Calculated properties

According to RPBE ΔSCF on r²SCAN+rVV10 geometries, a surface Rh atom (bonded to 9 Rh, and to O of the adsorbate; 0.1 Å above the adsorbate-free surface's top heavy atom) beside reacted AlMe2(OiPr) (split into C4H10AlO (on Rh) and CH3 (on Rh)) on clean Rh(111) (coverage 1.01 × 10¹⁴ cm⁻²) (remark: its lab check passed, but had no case like this; other products may be lower) has a Rh 3d5/2 BE (vs. EF, one-point calibration to experiment) of 307.05 eV and a ΔBE(Rh 3d5/2) vs. the substrate peak of -0.17 eV.